First-principles data

When Ba2GeMn4Pb3 (space group Amm2, No. 38) is calculated with PBEsol (remark: not the ground state), the compression modulus is 46 GPa.
When Au5Rh3Ta4 (space group Cm, No. 8) is calculated with r²SCAN-L, the heat of formation is -0.14 eV/atom.
We ran GAM on Ni3Sn4 (space group C2/m, No. 12) and found that its DOS within ~0.2 eV of E_F is 0.434 states/eV per atom.
We ran HSE06 on Ca2SeSrTe2 (space group C2/m, No. 12) and found that its alloy formation enthalpy from the P-3m1 parent compounds SrCa2Te3 and SrCa2Se3 is 20.05 meV/atom.
We ran r2SCAN on AgRb2Sb (space group Cmcm, No. 63) and found that its volume per atom is 38.1 Å³ per atom.
When A15 IrV3 (ε_biax = +3.6% in the (111) plane, all other strains zero) is calculated with PBEsol, the DOS within ~0.2 eV of E_F is 0.701 states/eV per atom, the E_strained − E_unstrained is 57.65 meV/atom and the mean in-plane normal stress in the tension-positive convention is 17.85 GPa.
We ran HSE06+D3(BJ) on BiCl6Rh (space group C2, No. 5) and found that its calculated lowest direct band-gap energy E_dir is 2.894 eV and its hole effective mass (harmonic mean over directions) is 2.038 m_e.
We ran PBEsol on Au4Se5Te (space group I4/m, No. 87) (at the lattice parameters of Ag4TeSe5) and found that its mean Au-site bond distance (CN = 6) is 2.729 Å.
We ran r2SCAN on Al3N2P (space group Imm2, No. 44) ((001) plane strained biaxially by -1.6%) and found that its longest Al bond length in the first coordination shell is 1.941 Å and its ε_⊥ (normal to the (001) plane) is 1.734 %.
We ran LDA on Ru4Al7In5 (space group Cm) and found that its calculated electronic band gap is 0.00 eV.
We ran LDA on Ca3Ga2O6 (space group I4/mmm, No. 139) (at 9 gigapascals) and found that its volume per atom is 11.3 Å³ per atom.
When BaO4Sr (space group Cmmm, No. 65) ((100) plane strained biaxially by +1%) is calculated with RS-DDH, the calculated electronic band gap is 5.51 eV.
When NbNiRu2 (space group P4/mmm, No. 123) is calculated with PBEsol, the Debye temperature from elastic constants is 495.0 K.
We ran r²SCAN+rVV10 on AgBa3Cu2O6 (space group C2/m, No. 12) and found that its volume per atom is 15.4 Å³ per atom.
We ran PBEsol on Al2S4Sr (space group I422, No. 97) (at the lattice parameters of BaAl2S4) and found that its calculated lowest direct band-gap energy E_dir is 3.765 eV.
We ran revTPSS on CdAuSn (space group F-43m) (on the lattice of AgAuSn) and found that its calculated electronic band gap is 0.00 eV.